Simulation summary

According to LAK on r2SCAN geometries, an O atom (bonded to 1 In, 1 Ga and 2 Zn; to 1 Ga and 3 Zn without the defect; 3.28 Å from the defect) at an O vacancy holding one H (charge +1; as H on metal; the missing O was bonded to 1 In, 1 Ga and 2 Zn; nearest metals Zn at 1.6 Å, In at 2.0 Å, Ga at 2.5 Å, Zn at 3.1 Å and Zn at 3.3 Å) in amorphous In-Ga-Zn oxide (In:Ga:Zn = 1:1:2) (remark: such values missed their lab check; a learned potential made the glass; includes a lasting rearrangement of the glass) has a ¹⁷O quadrupole coupling constant (C_Q) of -2.74 MHz. At the r2SCAN + SOC + Boltzmann transport with a constant mean free path level, MoSi2-type Hf2Cu (I4/mmm) (r2SCAN structure) (remark: not checked against measurements) shows a transverse orbital magnetoresistance ratio averaged over three axes for field times mean free path of 100 T nm of 1.3 %, a transverse orbital magnetoresistance ratio averaged over three axes for field times mean free path of 1000 T nm of 45 %, a longitudinal orbital magnetoresistance Δρ/ρ at Bℓ = 100 T nm, averaged over three axes of 0.46 % and a longitudinal orbital magnetoresistance Δρ/ρ at Bℓ = 1000 T nm, averaged over three axes of 11 %. At the RPBE//rev-vdW-DF2 level, the decomposition of adsorbed Al(N(CH3)2)(CH3)2 to adsorbed Al(CH3)2 and N(CH3)2 on aluminum-terminated Al3Ta(110) shows a forward activation barrier from the adsorbed reactant of 0.75 eV and an E_TS relative to the gas-phase reactant of 0.06 eV. At the B3LYP-D4/C-PCM level, the first intermediate in the aqueous cleavage of the Si-Si bond of Si(SiH3)F2-SiH3 (a cluster model of silicon) by HF2⁻ with NH4⁺ (3 further explicit waters, etchant at 1 mol/L, its parts already together, associative path; at this point: adduct) shows a r(Si–Si_leaving) of 2.353 Å. According to DLPNO-CCSD(T)/CBS//B3LYP-D4 plus ωB97M-V/SMD solvation, the aqueous reaction HF + H14Si9 (SMILES [SiH2]1[SiH]2[SiH2][SiH]3[SiH2][SiH]1[SiH2][SiH]3[SiH2]2) → H15FSi9 (SMILES F[SiH]1[SiH2][SiH]2[SiH2][SiH]([SiH3])[SiH2][SiH]1[SiH2]2) (undissociated solutes at 1 mol L⁻¹ in pure water, no explicit solvent molecules) (remark: checked against only a few measurements; the continuum hydrates HF too weakly) has a free-energy change ΔG from reactants to products at 25 °C of -58.0 kJ mol⁻¹. At the r²SCAN level, interstitial Co in α-Al2O3 (R-3c) (net spin 3 μB at charge +2 and 2 μB at charge +1) (remark: such energies were too low in their lab check) shows an E_em^vert (e⁻ capture, initial q = +2) of 3.36 eV, a vertical absorption energy for exciting an electron from the defect at charge +1 to the conduction band of 5.75 eV, a vertical emission energy for radiative capture of a hole by the defect in charge state +1 of 1.40 eV and a vertical optical ionization energy, hole to the valence band, initial charge state +2 of 3.79 eV. According to harmonic transition-state theory on rev-vdW-DF2, the reaction Ru(EtCp)(dmpd)* → Ru(CH3C(CH)CHC(CH2)CH3)(EtCp)* + H* on Ru(0001) precovered with 5.0 O per nm² (1.59 nm² cell, dmpd: 2,4-dimethylpentadienyl) (remark: this method missed its lab check on clean surfaces' barriers; any barrier to entering the layer is left out; may be too fast, as any rise to the separated fragments isn't counted) has a log10 of the reactive sticking coefficient at 300 °C, neglecting site blocking by the layer of 0.0. According to ωB97X-D3(BJ), gaseous GeH3(OSiMe3)⁻ (doublet, anion of: (trimethylsiloxy)germane) (remark: the ion is at best metastable) has a maximum Hirshfeld atomic spin population among the single-atom H ligands at the Ge centre of 0.17 and a Hirshfeld spin population on the trimethylsiloxo ligand of 0.24. According to PBE0-D3(BJ)//ωB97X-D3(BJ), the gas-phase ion-pair formation e⁻ + AcOH → OAc⁺ (rearranged) + H⁻ + e⁻ (parent molecule: acetic acid) (remark: not checked against measurements) has a minimum energy thermochemically required for the reaction at 0 K of 11.71 eV. According to PBEsol (partly with r2SCAN force constants) + T-matrix and Boltzmann transport, F on Si's site in diamond cubic Si (Fd-3m) (neutral, 1 unpaired electron, F relaxed off the site, like an interstitial beside a vacancy) (remark: the same calculation in r2SCAN missed its lab check; leaves out scattering by the defect's spin or reorientation; rough, as it's largely extrapolated to long waves; rough, as its spin state depends on the k-points; rough, as an atom is too loosely held to be harmonic) has a phononic thermal conductivity at room temperature with 1 × 10²¹ defects per cubic centimetre of 11.3 W m-1 K-1. According to PBEsol ΔSCF on HSE06 geometries, an O atom (bonded to 1 Si at 1.62 Å and 2 Hf at 2.20 to 2.22 Å; 2.5 Å from the defect's centre; 0.2 Å into the amorphous HfO2 from the interface) at an O vacancy with added F (charge -1; 1.6 Å into the amorphous HfO2 from the interface) in a stack of amorphous SiO2 capped with amorphous HfO2 (remark: atoms' shifts narrowly missed their lab check; one small model of the interface; includes a wider rearrangement of the stack; atoms move off their sites) has an O 1s BE shift (reference: mean peak position inside the amorphous HfO2, defect absent) of 0.29 eV, an initial-state component of the O 1s binding-energy shift, referenced to the average peak position inside the pristine a-HfO2 of -0.33 eV and a core-hole relaxation contribution to the O 1s chemical shift vs. the defect-free a-HfO2 interior average of 0.62 eV. According to r2SCAN on HSE06 geometries, the point defect Vac(Si) in 4H-silicon carbide (4H polytype, charge -2, spin 1, on the quasi-cubic site of Si, about Cs symmetry, nucleus: Si with 4 C at 1.82 to 1.91 Å, 3.68 Å from the atom with the most spin, mean of 4 alike) (remark: not fully relaxed) has an integrated spin magnetization in the atom's Voronoi volume of 0.004 electrons. At the r2SCAN + T-matrix and Boltzmann transport level, La on Si's site in β-Si3N4 (P63/m) (charge -1, La relaxed off the site, like an interstitial beside a vacancy, no free-carrier scattering, 1e20 defects/cm³) (remark: this method missed its lab check on dopants that give free carriers; this method makes the pure crystal's conductivity far too high) shows an avg. phonon-defect scattering rate (ΔM only, f = 2 THz) of 2.8 ns⁻¹, an avg. phonon-defect scattering rate (ΔM only, f = 3 THz) of 30 ns⁻¹, an avg. phonon-defect scattering rate (ΔM only, f = 4 THz) of 130 ns⁻¹, an avg. phonon-defect scattering rate (ΔM only, f = 6 THz) of 180 ns⁻¹, an avg. phonon-defect scattering rate (ΔM only, f = 8 THz) of 88 ns⁻¹ and an avg. phonon-defect scattering rate (ΔM only, f = 12 THz) of 68 ns⁻¹. At the PBEsol ΔSCF on r2SCAN+rVV10 geometries level, a Cl atom (bonded to Ti of the surface) of reacted SiMe3Cl (split into C3H9Si (on Si and Ti) and Cl (on Ti)) on clean C54 TiSi2(001) surface (surface coverage 0.64 nm⁻²) (remark: not checked against measurements; the thin slab distorts; the surface is metastable, as it has a lower form; other products may be lower) shows a core-level Cl 2p3/2 binding-energy shift (relative to Cl bonded to Si in gaseous SiMe3Cl, after adding the adsorbate-free surface's work function) of -3.27 eV. According to transition-state theory on ωB97M-V//PBE0-D3(BJ), the gas-phase reaction Li(Me-amd) + H2O → Li(OH) + HMe-amd (Me-amd: N,N'-dimethylacetamidinato) (remark: not checked against measurements; the saddle lies below the separated products; the reactants first form a complex; the barrier from the reactants' complex may be much higher) has a log10 k_eff (s⁻¹) per molecule at 100 Pa co-reactant pressure and 200 °C of 3.7, a log10 k_eff (s⁻¹) per molecule at 100 Pa co-reactant pressure and 300 °C of 4.4 and a log10 k_eff (s⁻¹) per molecule at 100 Pa co-reactant pressure and 400 °C of 4.8. According to binary-encounter-Bethe (BEB) theory on Hartree-Fock orbitals with an ωB97M-V threshold, gaseous NbF5(C2H4) (name: (ethylene)pentafluoroniobium) (remark: not checked against measurements; Hartree-Fock's electronic state may differ from DFT's) has an electron-impact TICS at 12 eV of 0.0257 Å², an electron-impact TICS at 15 eV of 0.305 Å², an electron-impact TICS at 20 eV of 1.45 Å², an electron-impact TICS at 30 eV of 5.28 Å², an electron-impact TICS at 50 eV of 9.46 Å² and an electron-impact TICS at 70 eV of 11.2 Å².